Calculated properties

[rev-vdW-DF2] Si2S3Se [P-1], P-1 order with 0% unlike pairs: theoretical band gap = 2.18 eV
[PBEsol] hexagonal intermetallic NiAuCo3In [P-6m2]: volume = 13.2 Å³ per atom
[LDA] tetragonal intermetallic HfSc2Zn3 [P4/mmm]: density of states within about 0.2 eV of the Fermi level = 0.928 states/eV per atom
[mBEEF] Sc4Ni6SnGe3 [Pm], at 3 GPa: density of states within about 0.4 eV of the Fermi level = 0.615 states/eV per atom